Task: estimate the DFT-PBEsol result for Ca2MgPAs [Cmc21, orthorhombic] ((010) plane strained biaxially by +0.8%).
Answer: cell volume per atom 24.1 Å^3/atom

Q: What does r²SCAN0 give for MgHg2O3 [P3m1]?
A: The calculated band gap is 0.96 eV.